{"formula": "CdPbO2", "case": "sheet, +1% biaxial strain in its plane", "xc": "HSE03", "remark": "doubtful", "E_vac − E_CBM [eV]": 2.23}
{"formula": "Mo2Te3S", "case": "sheet, +4.8% biaxial strain in its plane", "xc": "optB88-vdW", "remark": "doubtful", "E_vac − E_CBM [eV]": 4.43}
{"formula": "ordered Cd₀.₅Zn₀.₅I₂", "case": "2D sheet", "xc": "PBE+U", "E_vac − E_CBM [eV]": 3.86}
{"formula": "InGaTe2", "case": "sheet", "xc": "DFT-PBE", "remark": "doubtful", "E_vac − E_CBM [eV]": 4.12}
{"formula": "BiInSb₄Te₉", "case": "2D sheet, both in-plane lattice constants changed by +0.8%", "xc": "HSE06@PBE", "remark": "doubtful", "E_vac − E_CBM [eV]": 4.42}
{"formula": "InSbSe2Te", "case": "sheet", "xc": "DFT-r2SCAN", "remark": "doubtful", "E_vac − E_CBM [eV]": 5.02}
{"formula": "GeBiSbTe₄", "case": "2D sheet, uniaxial strain of +2% in the sheet plane, transverse to the shortest primitive vector", "xc": "DFT-HSE06", "remark": "doubtful", "E_vac − E_CBM [eV]": 5.08}
{"formula": "Sc₂PCl₂I", "case": "2D sheet, both in-plane lattice constants changed by -1.5%", "xc": "DFT-PBEsol", "E_vac − E_CBM [eV]": 3.82}
{"formula": "tin selenide (SnSe)", "case": "2D sheet", "xc": "revPBE", "E_vac − E_CBM [eV]": 3.29}
{"formula": "ordered W₀.₅Mo₀.₅Te₂", "case": "2D sheet", "xc": "DFT-r2SCAN", "E_vac − E_CBM [eV]": 3.85}
{"formula": "Hf₂ZrS₂Se₄", "case": "2D sheet, uniaxial strain of +2.25% in the sheet plane, transverse to the shortest primitive vector", "xc": "DFT (LDA)", "remark": "doubtful", "E_vac − E_CBM [eV]": 5.19}
{"formula": "ordered GaSe₀.₅S₀.₅", "case": "2D sheet, both in-plane lattice constants changed by +1%", "xc": "PBE+D3(BJ)", "remark": "doubtful", "E_vac − E_CBM [eV]": 4.04}
{"formula": "WTe2", "case": "sheet", "xc": "DFT-PBEsol", "E_vac − E_CBM [eV]": 3.54}
{"formula": "copper chloride (CuCl)", "case": "2D sheet", "xc": "DFT-PBEsol", "E_vac − E_CBM [eV]": 3.98}
{"formula": "VOCl", "case": "2D sheet", "xc": "DFT-HSE06", "remark": "doubtful: this k-mesh is coarse for a metal", "E_vac − E_CBM [eV]": 4.70}
{"formula": "ordered HfSe₀.₂₅S₀.₇₅Te", "case": "2D sheet, both in-plane lattice constants changed by +2%", "xc": "DFT-r2SCAN", "remark": "doubtful", "E_vac − E_CBM [eV]": 4.64}
{"formula": "ordered ReSe₁.₅S₀.₅", "case": "2D sheet, both in-plane lattice constants changed by -0.75%", "xc": "DFT-PBE", "remark": "doubtful", "E_vac − E_CBM [eV]": 3.80}
{"formula": "ordered In₀.₅Ga₀.₅S₀.₅Se₀.₅", "case": "2D sheet", "xc": "DFT-PBEsol", "E_vac − E_CBM [eV]": 4.47}
{"formula": "tin selenide (SnSe₂)", "case": "2D sheet", "xc": "DFT-HSE06", "E_vac − E_CBM [eV]": 5.01}
{"formula": "Pb2SSe", "case": "sheet", "xc": "DFT-PBEsol", "E_vac − E_CBM [eV]": 3.01}
{"formula": "platinum selenide (PtSe₂)", "case": "2D sheet, both in-plane lattice constants changed by +3%", "xc": "PBE+SOC", "E_vac − E_CBM [eV]": 4.48}
{"formula": "ZrSn3S8", "case": "sheet, +1.2% biaxial strain in its plane", "xc": "DFT-PBEsol", "E_vac − E_CBM [eV]": 5.96}
{"formula": "GeSe", "case": "2D sheet", "xc": "revPBE", "E_vac − E_CBM [eV]": 3.27}
{"formula": "SnScSbSe₄", "case": "2D sheet", "xc": "WC", "remark": "doubtful", "E_vac − E_CBM [eV]": 4.16}